Simulation summary

Formula	Space group	System	Method	Remark	Mode kinetic energy fraction on the defect B with the shorter nearest-neighbor B–O distance	Proportion of the vibrational mode's kinetic energy carried by the defect B with the larger separation from its closest O	Squared amplitude of the normalized mass-weighted eigenvector on a Si atom close to the defect	Modal KE fraction (O neighbour, 1.46 Å from defect B)	Modal KE fraction (O neighbour, 1.43 Å from defect B)	Angle between the c axis and the displacement of the defect B atom with the shorter nearest-O distance [°]
α-quartz silicon dioxide	P3221, #154	B-on-Si substitution neighboring a B-on-Si substitution, charge -1, C1 symmetry, local vibrational mode: the 3rd highest of 3, shared by the defect's B and B, in a phonon gap	r2SCAN	may lie within the host's longitudinal optical band	0.33	0.19	0.09	0.04	0.03	55